crystal & system & theory & remark & nuclear quadrupole coupling constant C_Q of ¹⁷O [MHz] \\
\hline
InGaZnO₄ (amorphous, low density, 5.53 g/cm³) & O atom (bonded to 1 In, 1 Ga and 1 Zn at 1.83 to 2.11 Å) (the lower in coupling of 2 such), non-defective cell, melt-quench realization 4 & r2SCAN with semicore states & such values missed their lab check; a learned potential made the glass & 4.36 \\